CdCu₃O₄ in Pm
functional: PBE
volume: 12.6 A^3/atom

ordered In₀.₂₅Ga₀.₇₅Sb in R3m
functional: MACE-MPA-0 (machine-learned potential)
volume: 31.4 A^3/atom